HSE06 ΔSCF on r2SCAN geometries gives an O atom (neighbours Ga at 1.82 Å (which has 4 O), Zn at 2.04 Å (5 O), In at 2.10 Å (5 O)) in a-InGaZnO₄ (no defects, quench #5) (remark: not checked against measurements; a learned potential made the glass) a ΔEB(O 1s) with respect to the pristine-film O average of -0.18 eV.